Computed values

Q: What does GGA-PBEsol give for Ga3PAsSb (P3m1) (on the lattice of In3PAsSb) (remark: without LO-TO splitting)?
A: The highest optical phonon frequency at Γ is 268 cm-1.